DFT results

1. ZrLi2F6 (space group P-31m): the Bethe-Salpeter equation for an X-ray absorption spectrum (on r2SCAN's bands) X-ray absorption cross section at the first maximum of the fluorine K edge from the Bethe–Salpeter equation 1.23 Mb